formula; symmetry; functional; result
Cs3H2(SH); Pmm2; HSE06 hybrid DFT; calculated lowest direct bandgap 3.94 eV
thallous sulfide; P31m; r2SCAN+rVV10; "frequency of the lowest-lying optic mode at the zone centre 7 cm^-1; highest Γ-point phonon frequency including LO–TO splitting 227 cm^-1"